DFT results

Formula	Symmetry	Method	Remark	Formation energy [eV atom⁻¹]
Cu2LaSi	Cmcm, orthorhombic	PET-OMAD-S (machine-learned potential)	-	-0.42
W2TaCN2	P3m1, trigonal	PET-OMat-S (machine-learned potential)	-	-0.48
BaPtGe2	R-3m	DFT (r2SCAN)	-	-0.77
CoRu4WMo2	C2/m, monoclinic	PET-OMat-S (machine-learned potential)	-	0.06
InCu6Pt	P-6m2, hexagonal	DFT (PBEsol)	-	-0.06
PbTi4C3	P6_3/mmc, hexagonal	DFT (PBEsol)	-	-0.81
Rb3SbSeTe3	R3m, rhombohedral	rSCAN	doubtful: it includes the strain energy of another functional's geometry	-0.85
Sn4Ag2Cu	C2/m, monoclinic	hybrid DFT (HSE06)	-	0.06
ordered Si0.5Ge0.5	R3m, rhombohedral	DFT (LDA)	doubtful: it includes the strain energy of another functional's geometry	0.01
LaIrPtSi2	P4/nmm	vdW-DF2	-	-0.93
Mg2Cd5STe6	Cm	DFT (PBEsol)	-	-0.54
Pt4TaCa2Si3	P-4m2, tetragonal	DFT (r2SCAN)	-	-0.92